First-principles data

Calculations on MgMoN2 (P63/mmc) with HSE06 hybrid DFT yield a ΔHf of -0.94 eV atom⁻¹.

Calculations on Sc3In5O12 (Ia-3d) with r2SCAN meta-GGA yield a ΔHf of -2.31 eV atom⁻¹.

With r2SCAN meta-GGA, we obtain for V3N2 (C2/m) a ΔHf of -1.11 eV atom⁻¹.

Calculations on Ti4CO5 (C2/m) with r²SCAN+rVV10 yield a ΔHf of -2.80 eV atom⁻¹.

Calculations on CaBi2Te4 (R-3m) with HSE06+D3 yield a ΔHf of -0.70 eV atom⁻¹.

Calculations on α-MnMoO4-type chromium orthovanadate with r2SCAN meta-GGA yield a ΔHf of -2.49 eV atom⁻¹.

Calculations on LuSi2 (lutetium disilicide) (Cmcm) with r2SCAN meta-GGA yield a ΔHf of -0.48 eV atom⁻¹.

With r2SCAN meta-GGA, we obtain for Ta4C2N (R-3m) a ΔHf of -0.82 eV atom⁻¹.